r2SCAN with HSE06 band edges gives Rh on ZnS(110) (remark: this method failed a lab check: a barrier's change between two contacts on one III–V crystal; this method failed a lab check: a barrier's change between two nitrides or other such compounds on Si or Ge) an electron barrier height of 1.43 eV and a hole barrier height of 1.93 eV.
r2SCAN+rVV10 with HSE06 band edges gives Rh(111) on HfO2(100) (polar orthorhombic hafnia structure) an electron barrier height of 2.46 eV.
r2SCAN+rVV10 with HSE06 band edges predicts that the baddeleyite-structured ZrO2(111)/Rh(111) interface has an electron barrier height of 1.91 eV.
r2SCAN+rVV10 with HSE06 band edges gives CrI3(0001) (R-3) with an Ag(111) (Fm-3m) overlayer (remark: this method failed a lab check: a barrier's change between two metals on one substrate) an electron barrier height of 0.554 eV and a hole barrier height of 0.925 eV.
r2SCAN with hybrid band edges gives the a-Zr0.7P0.3O2.15/4H-SiC interface (remark: a learned potential made the glass; this method failed a lab check: barrier for electrons) a conduction band offset (insulator relative to the semiconductor) of 1.13 eV.
r2SCAN with HSE06 band edges predicts that Re on ZnSe(001) (remark: this method failed a lab check: a barrier's change between two contacts on one III–V crystal; this method failed a lab check: a barrier's change between two nitrides or other such compounds on Si or Ge) has an electron barrier height of 1.51 eV and a hole barrier height of 0.778 eV.
r2SCAN+rVV10 with HSE06 band edges gives ScAuSn(110) (F-43m) with a PtCoO2(01-12) (R-3m) overlayer (remark: this method failed a lab check: a barrier's change between two metals on one substrate) an electron barrier height of 0.298 eV and a hole barrier height of -0.142 eV.
r2SCAN+rVV10 with HSE06 band edges predicts that RbLuO2(10-14) (R-3m) with a Nb3Sn(111) (Pm-3n) overlayer, lattice match 2 (remark: this method failed a lab check: a barrier's change between two metals on one substrate) has an electron barrier height of 1.20 eV and a hole barrier height of 3.97 eV.
r2SCAN with HSE06 band edges gives Mo2C on InGaAs2(001) (remark: this method failed a lab check: a barrier's change between two contacts on one III–V crystal; this method failed a lab check: a barrier's change between two nitrides or other such compounds on Si or Ge) an electron barrier height of -0.0300 eV and a hole barrier height of 0.549 eV.
r2SCAN+rVV10 with HSE06 band edges predicts that AgCd2GaS4(010) (Pmn21) with a Pt(100) (Fm-3m) overlayer, lattice match 3 (remark: this method failed a lab check: a barrier's change between two metals on one substrate) has an electron barrier height of 0.990 eV and a hole barrier height of 1.24 eV.
r2SCAN+rVV10 with HSE06 band edges gives LaTaO4(001) (P21/c) with a FePt(100) (P4/mmm) overlayer (remark: this method failed a lab check: a barrier's change between two metals on one substrate) an electron barrier height of 0.529 eV and a hole barrier height of 4.47 eV.
r2SCAN+rVV10 with HSE06 band edges predicts that SrZnO2(100) (Pnma) with a RhTe(10-11) (P63/mmc) overlayer, lattice match 2 (remark: this method failed a lab check: a barrier's change between two metals on one substrate) has an electron barrier height of 2.63 eV and a hole barrier height of 1.22 eV.
r2SCAN+rVV10 with HSE06 band edges gives an AuAl2(111) contact to arsenene monolayer (remark: this method failed a lab check: a barrier's change between two contacts, against spectra) an electron barrier height of 0.627 eV and a hole barrier height of 1.48 eV.
r2SCAN with HSE06 band edges predicts that Hf on GaAs(110) (remark: this method failed a lab check: a barrier's change between two contacts on one III–V crystal; this method failed a lab check: a barrier's change between two nitrides or other such compounds on Si or Ge) has an electron barrier height of 0.452 eV and a hole barrier height of 0.774 eV. Measurements on Hf on GaAs find a Schottky barrier for electrons of 0.82 eV (300 K, n-type; average where reported values spread) and a Schottky barrier for holes of 0.68 eV (300 K, p-type, chemically etched surface, orientation unknown, photoresponse).
r2SCAN+rVV10 with HSE06 band edges predicts that CaPdF6(01-12) (R-3) with a ZrB2(11-20) (P6/mmm) overlayer (remark: this method failed a lab check: a barrier's change between two metals on one substrate) has an electron barrier height of 0.796 eV and a hole barrier height of 3.64 eV.
r2SCAN+rVV10 with HSE06 band edges predicts that ZnAl2Se4(001) (I-4) with an Al(100) (Fm-3m) overlayer, lattice match 2 (remark: this method failed a lab check: a barrier's change between two metals on one substrate) has an electron barrier height of 1.48 eV and a hole barrier height of 1.75 eV.